Crystal; Symmetry; Case; Theory; Remark; Result
gaseous ZnEt(NHMe); -; name: ethyl(methylamido)zinc; G0W0@ωB97X-D3(BJ)//ωB97X-D3(BJ); not checked against measurements; "E_B of occupied level 14 (numbered from the HOMO, degenerate levels grouped) 23.7 eV; E_B of occupied level 15 (numbered from the HOMO, degenerate levels grouped) 26.2 eV"
AsGaIn≡As• centre near the interface of Al2O3 on As-terminated In0.5Ga0.5As(001); -; 1.4 Å into the In0.5Ga0.5As from interface 2, the lower As-terminated (001) face of In0.5Ga0.5As against Al2O3, total charge 0, reaction: As-H + H′2 → As-H′ + HH′; r2SCAN+rVV10; "one path at one site in one model; an end point may not be fully relaxed; more than one step, with one saddle converged; the path dips below its start; not checked against measurements"; forward reaction barrier 0.76 eV
thermal ALD of Ir on Ir(100) from Ir(EtCp)(cod), then HCOOH; -; doses: 10 Pa for 2 s then 100 Pa for 10 s, with 5 s purges, cod: 1,5-cyclooctadiene; a mean-field microkinetic model on optB88-vdW//rev-vdW-DF2 (worse than guessing on published processes); "this model missed its lab check; the model has no sink for the precursor's carbon, so any that stays limits growth; no growth of Ir, with solid C favoured; that may be false, as this functional puts deposition too far uphill"; "net number of Ir atoms deposited per unit area per cycle at 100 °C 0.00 atoms/nm²; net number of Ir atoms deposited per unit area per cycle at 200 °C 0.00 atoms/nm²; net number of Ir atoms deposited per unit area per cycle at 300 °C 0.00 atoms/nm²"
amorphous SiOCN network in which 11% of the atoms are hydrogen (simulation cell Si40O40N18C10H14); -; reaction Si-O + HBr → Si-Br + H-O of one molecule with one Si-O bond, average of 3 typical bonds; rev-vdW-DF2 on r2SCAN+rVV10 geometries; "the same calculation in r2SCAN+rVV10 missed its lab check on reaction energies; the glass is a bond-switching model; many such bonds gave no path; at some sites the attacked bond doesn't fully break"; energy of the product minus that of the free molecule plus the empty glass 1.54 eV
amorphous In-Ga-Zn oxide (In:Ga:Zn = 3:1:1); -; "O atom (bonded to 3 In; 3.43 Å from the defect) at interstitial H (charge -1; as a hydroxyl; nearest metals Zn at 2.3 Å, In at 2.5 Å, Zn at 2.5 Å, In at 2.7 Å and In at 3.0 Å)"; HSE06 on r2SCAN geometries; "such values missed their lab check; a learned potential made the glass; metals trap two of the electrons, and in HSE06 such forms are almost never as stable as charge +1"; ¹⁷O quadrupolar coupling constant C_Q 4.14 MHz
Mo(110) (clean); -; "band of the in-plane vibration of H bonded to three Mo (the 2nd highest in wavenumber of 3 such; 3 modes per cell) at the reacting site after the step SiH2* → SiH* + H* (earlier: SiH4 dissociates at its bond to H, then the fragment gives H to the face), slab model with a cell area of 1.1 nm²"; rev-vdW-DF2; "such values missed their lab check in r2SCAN+rVV10; the product may have lower forms"; intensity-weighted average harmonic wavenumber 810 cm-1
the gas-phase dissociative electron attachment e⁻ + WO2Et2 → WO2Et + C2H5⁻; -; -; CCSD(T)//ωB97X-D3(BJ); not checked against measurements; minimum energy thermochemically required for the reaction at 0 K 3.43 eV
In_5/1T-HfS2 (monolayer); -; unreacted with the surface; rev-vdW-DF2; "the same calculation in r2SCAN+rVV10 missed its lab check; a larger cell may hold a lower, longer shape"; energy of the heaped or upright form relative to the flat-lying form 0.79 eV
amorphous indium gallium zinc oxide with an atomic ratio of In:Ga:Zn = 2:1:3; -; Zn atom (bonded to 4 O at 1.92 to 1.98 Å), sample 4, generated by quenching, no defect introduced; DFT (r2SCAN); "such values missed their lab check; a learned potential made the glass"; "⁶⁷Zn quadrupolar coupling constant C_Q -18.8 MHz; electric field gradient asymmetry parameter 0.32"
c-Si; -; Ga_Si–Mn_i pair, charge 0, spin 2, about Cs symmetry, nucleus: Si with 3 Si at 2.35 to 2.39 Å, 1 Ga at 2.47 Å and 1 Mn at 2.70 Å, 2.7 Å from the atom with the most spin, mean of 2 alike; hybrid DFT (HSE06); -; "spin density integrated over the atom's Voronoi cell 0.026 electrons; PAW-sphere s spin population of the atom 0.003 electrons; atomic p spin population ρ_p (PAW sphere) 0.012 electrons"
amorphous In-Zn-O with In:Zn = 2:1; -; "O atom (bonded to 3 In; 3.58 Å from the defect) at an O vacancy (charge +2; the missing O was bonded to 3 In and 1 Zn; nearest metals In at 2.0 Å, Zn at 2.4 Å, In at 2.5 Å, In at 2.6 Å and Zn at 3.2 Å)"; LAK on r2SCAN geometries; "such values missed their lab check; a learned potential made the glass"; ¹⁷O quadrupolar coupling constant C_Q 5.03 MHz
monolayer of MoS2, then modified (S replaced by O: 0.7 per nm²); -; recoil ejection of MoO from the surface, kick along the outward normal to the group MoO as a whole with ligands that it shared with its neighbours, which has 5 Mo-S and 2 O-Mo bonds to the surface and whose Mo lies 1.63 Å below the highest atom, 1.40 nm² cell at 0 K, one trajectory after a recoil of 19.47 eV; r2SCAN molecular dynamics; -; "ΔE_pot at 98.91 fs 11.45 eV; ΔE_pot at 118.22 fs 13.43 eV; ΔE_pot at 140.23 fs 14.64 eV; ΔE_pot at 166.65 fs 14.92 eV; ΔE_pot at 199.31 fs 14.63 eV; ΔE_pot at 238.52 fs 14.95 eV"
splitting of the silicon–nitrogen bond of SiF2-NH in the SiF2NH(SiH2NH) ring, a molecular model of silicon nitride, on reaction with HF in water; -; 3 extra explicit H2O, [etchant] = 1 M, associative pathway; ωB97M-V/SMD//B3LYP-D4; this method missed its lab check; relative electronic energy of the product complex (separated reactants set to zero) -209.0 kJ/mol
4H-CSi; P63mc, no. 186; C_Si–Ga_Si pair, 4H polytype, charge 0, spin 1/2, on the hexagonal site of Si and the quasi-cubic site of Si, about Cs symmetry, nucleus: C with 4 Si at 1.88 to 1.89 Å, 2.97 Å from the atom with the most spin, mean of 2 alike; DD-PBE0 on HSE06 geometries; -; "isotropic ¹³C hyperfine coupling constant 6.90 MHz; ¹³C anisotropic hyperfine parameter b (A∥ = a + 2b) 6.47 MHz; spin density integrated over the atom's Voronoi cell 0.057 electrons"
C; Fd-3m; S on C's site next to interstitial H, charge 0, spin 1/2, about Cs symmetry; DD-PBE0 on HSE06 geometries; -; "net unpaired spin on all carbon atoms combined 0.68 electrons; net unpaired spin on all hydrogen atoms combined 0.02 electrons; net unpaired spin on all sulfur atoms combined 0.31 electrons"
amorphous Ga-Zn oxide (Ga:Zn = 1:1); -; "O atom (bonded to 2 Ga and 1 Zn; 3.35 Å from the defect) at an O vacancy (charge +2; the missing O was bonded to 1 Ga and 2 Zn; nearest metals Zn at 2.5 Å, Zn at 2.5 Å, Ga at 2.8 Å, Ga at 3.1 Å and Ga at 3.4 Å)"; DFT (r2SCAN); "such values missed their lab check; a learned potential made the glass; includes a lasting rearrangement of the glass"; "¹⁷O quadrupolar coupling constant C_Q 3.72 MHz; electric field gradient asymmetry parameter 0.83"
Me-amd adsorbed on Al/Cu-terminated θ-CuAl2(101); -; Me-amd: N,N'-dimethylacetamidinate; optB88-vdW//rev-vdW-DF2; the same calculation in rev-vdW-DF2 missed its lab check; E_form (ref. CH4(g), NH3(g), H2(g)) 2.67 eV
P21/c monoclinic ZrO2 with cation-site Gd (12.5%) and anion-site F (6.25%); -; unstressed, disorder represented by a single Zr28Gd4O60F4 quasirandom cell; HSE06 on r2SCAN+rVV10 geometries; "not checked against measurements; 4f levels left out"; theoretical E_g (counting any defect levels) 5.3 eV
α-cristobalite SiO2(101) with 4.9 single silanols per nm²; -; reaction OH* + tBuOH → OtBu* + H2O (surface group's replacement), 1.63 nm² cell; HSE06-D3(BJ)//r2SCAN+rVV10; -; slab LUMO energy relative to vacuum after the reaction step (any gaseous product removed) -1.14 eV
amorphous InGaZnO4 with a surface OH density of 6.9 nm⁻²; -; "band of the antisymmetric W-O stretch of O bonded to Ga and W (mixed with the Ga-O stretch of O bonded to Ga and W; one mode per cell) at the reacting site after the step O-H* + O-WF5* → (O)2WF4* + HF (earlier: WF6 binds at O-H and loses F as HF), slab model with a cell area of 1.2 nm²"; rev-vdW-DF2; "such values missed their lab check in r2SCAN+rVV10; one small patch, and a learned potential made the glass; the product may have lower forms"; harmonic frequency 777 cm-1
Al3Ti; I4/mmm, no. 139; vacancy-mediated migration of Ru, starting from Ru_Al + V_Al, lowest-energy pair with Ru moved to the Ti site; DFT (r2SCAN); "not checked against measurements; the host rearranges differently round the pair and the lone vacancy"; impurity–vacancy binding energy (positive if attractive) 0.92 eV
BH3* → BH2* + H* on Ru(10-15) already carrying 11.8 × 10¹⁴ B adatoms/cm²; -; periodic surface cell of 1.35 square nanometres; RPBE//rev-vdW-DF2; -; "activation barrier relative to the adsorbed reactant 0.20 eV; E_TS − E(separately adsorbed products) 0.33 eV; apparent activation energy relative to the gas-phase reactant -1.92 eV; change in apparent activation energy relative to the clean surface, both measured from the gas phase 0.28 eV"
unmodified tungsten (110); -; ordered monolayer of the thiol C11H25NS (R-SH → RS* + ½ H2, R = 11-aminoundecyl), areal density 3.54 nm⁻², 1-molecule supercell; BEEF-vdW on rev-vdW-DF2 geometries; "this kind of calculation missed its lab check; such changes were mostly too negative"; work function shift relative to the uncoated surface -2.42 eV
ZrO2 with the monoclinic P21/c structure, Sc acceptors on 12.5% of the cation sublattice, O-site vacancies (3.12%) providing charge compensation; -; polar-phase (001) in-plane lattice, ε_∥ = 0%, this phase in its lowest-energy epitaxial orientation, single quasirandom Zr28Sc4O62 supercell; DFT (LDA); not checked against measurements; "mean static relative permittivity at constant strain 18.4; clamped out-of-plane static dielectric constant with the long axis normal to the film and the 2-fold axis in-plane 16.1; mean high-frequency relative permittivity 5.18; minimum principal static dielectric constant (clamped, constant strain) 15.8; second-largest principal static permittivity at constant strain 19.3; largest principal static dielectric constant at fixed strain 20.0"